Computed values

We ran r2SCAN + defect scattering theory on Ni on W's site in WSi2 (I4/mmm) (remark: not checked against measurements; only the initial slope, as a whole at.% may add far less) and found that its direction-averaged residual resistivity per atomic percent in the dilute limit is 75.1 μΩ cm per at.%, its residual resistivity increase per at.% of defects along [100], dilute limit is 98.5 μΩ cm per at.% and its Δρ<sub>0</sub>,c per at.% in the dilute limit is 28.3 μΩ cm per at.%.
When a Ga atom (neighbours O at 1.78, 1.89 and 1.92 Å; nearest metal Ga at 2.97 Å; 1.65 Å from the defect) with the most spin in its sphere at an O vacancy (charge +1; the missing O was bonded to 4 Ga; nearest metals Ga at 1.7 Å, Ga at 2.1 Å, Ga at 2.2 Å, Ga at 2.3 Å and Ga at 3.3 Å) in amorphous Ga<sub>2</sub>O<sub>3</sub> is calculated with r2SCAN meta-GGA (remark: a learned potential made the glass; this form is never the stable one in HSE06), the atomic s spin population ρ<sub>s</sub> in the PAW sphere is 0.140 electrons, the p-projected spin density integrated over the atomic PAW sphere is 0.123 electrons and the d-projected spin population within the atomic PAW sphere is 0.002 electrons.